DFT results

Crystal  Space group  System  Theory  Remark  Isotropic ²⁷Al hyperfine coupling a [MHz]  Axial ²⁷Al hyperfine coupling b (A∥ = a + 2b) [MHz]
α-Al2O3  R-3c  La on Al's site next to Si on Al's site, charge 0, spin 1/2, about C1 symmetry, nucleus: Al with 6 O at 1.71 to 2.05 Å, 3.91 Å from the atom with the most spin  hybrid DFT (HSE06)  this charge is never the stable one; the isotropic part lacks core polarization  49.2  2.66
wurtzite AlN  -  point defect S_N, charge 0, spin 1/2, about Cs symmetry, nucleus: Al with 4 N at 1.90 to 1.93 Å, 2.66 Å from the atom with the most spin, mean of 2 alike  hybrid DFT (HSE06)  the isotropic part lacks core polarization  12.5  9.46